[HSE06 hybrid DFT] In2Ga3AlAs3P3 in Cm (remark: doubtful: it includes the strain energy of another functional's geometry): ΔH_mix relative to In2Ga3AlP6 (Cm) and In2Ga3AlAs6 (Cm) = 7.045 meV per atom